Simulation summary

Within r2SCAN meta-GGA, Er(ClO<sub>4</sub>)<sub>3</sub>·H<sub>2</sub>O (space group P-1) (remark: 4f levels left out) is found to have a computed energy band gap of 6.4 eV.